First-principles data

| formula | space group | case | theory | ionisation energy [eV] |
|---|---|---|---|---|
| GaAlTeO6 | P-421m | (100) surface, 4.6 Å film | DFT-PBE | 8.02 |
| Mg4SiGe | P4/mmm | (101) surface, 3.6 Å film | DFT-PBE | 3.55 |
| In₂AlNP₂ (112̄0) | P3m1, No. 156 | 5.8 Å film | PBEsol+D3(BJ) | 4.98 |
| GeSiO4 | Cmmm | (010) surface, 12.3 Å film | DFT-PBE | 7.76 |
| beta-silicon nitride (0001) | - | 4.4 Å film | DFT (LDA) | 6.26 |
| magnesium metasilicate (MgSiO₃) | C2/m, No. 12 | (1 0 0) facet, 18.5 Å film | HSE06@PBE | 9.10 |
| ilmenite-type LN (101̄1) | R3̄, No. 148 | 17.3 Å film | HSE06@PBE | 8.61 |
| HfSSe | P3m1 | sheet, 1 layer | HSE06@PBE | 6.16 |
| PbS | - | sheet | DFT-r2SCAN | 4.63 |
| ordered Zr₀.₅Ti₀.₅O₂ (0 0 1) | C2/m, No. 12 | 14.5 Å film | DFT-r2SCAN | 7.18 |
| lithium bismuthide (Li₃Bi) | - | thin (0001)-oriented layer, about 8 Å thick | DFT-r2SCAN | 3.16 |
| ordered Ga₀.₇₅Al₀.₂₅N (112̄0) | P3m1, No. 156 | 8.0 Å film | revPBE+D3(BJ) | 5.61 |